At the r2SCAN+rVV10 level, La8GeTe4S3 (R-3m) shows a germanium 4p band centre (filled states only, Fermi level at zero) of -1.63 eV, a Te 5s PDOS per atom integrated over occupied states of 1.6, a tellurium 5s band centre (filled states only, Fermi level at zero) of -11.91 eV, a Te 5p PDOS per atom integrated over occupied states of 4.4, a tellurium 5p band centre (filled states only, Fermi level at zero) of -3.60 eV and a S 3p PDOS per atom integrated over occupied states of 4.5.

At the r2SCAN+rVV10 level, PuBrCl (P3m1) shows a chlorine 3p band centre (filled states only, Fermi level at zero) of -5.56 eV.

At the r2SCAN+rVV10 level, Sn3MgTe4 (P4/mmm) shows a tellurium 5p band centre (filled states only, Fermi level at zero) of -3.37 eV.

At the r²SCAN level, GaY6Se2S3 (C2/m) shows a selenium 4p band centre (filled states only, Fermi level at zero) of -4.84 eV, a S 3p PDOS per atom integrated over occupied states of 4.7 and a sulfur 3p band centre (filled states only, Fermi level at zero) of -5.35 eV.

According to r²SCAN, SnNi2S3 (P-3m1) has a sulfur 3p band centre (filled states only, Fermi level at zero) of -4.10 eV.

According to r2SCAN+rVV10, Ba2Te2Se5 (Imma) has a selenium 4p band centre (filled states only, Fermi level at zero) of -2.54 eV.

According to r2SCAN+rVV10, Au2ZnSiTe4 (I-42m) has a tellurium 5s band centre (filled states only, Fermi level at zero) of -12.19 eV, a Te 5p PDOS per atom integrated over occupied states of 4.5 and a tellurium 5p band centre (filled states only, Fermi level at zero) of -3.73 eV.

At the r2SCAN+rVV10 level, HfTaTe4 (C2/m) shows a tellurium 5p band centre (filled states only, Fermi level at zero) of -3.21 eV.

At the r2SCAN+rVV10 level, UAsTe (P4/nmm) shows an arsenic 4p band centre (filled states only, Fermi level at zero) of -2.82 eV, a Te 5s PDOS per atom integrated over occupied states of 1.6, a tellurium 5s band centre (filled states only, Fermi level at zero) of -11.19 eV, a Te 5p PDOS per atom integrated over occupied states of 4.2 and a tellurium 5p band centre (filled states only, Fermi level at zero) of -2.89 eV.

At the r²SCAN level, Cr2LaC2 (I4/mmm) shows a carbon 2p band centre (filled states only, Fermi level at zero) of -3.65 eV.

At the r²SCAN level, CuGaSe2 (P3m1) shows a selenium 4p band centre (filled states only, Fermi level at zero) of -4.51 eV.

According to r²SCAN, CrLa2C2 (P42/mnm) has a carbon 2p band centre (filled states only, Fermi level at zero) of -2.98 eV.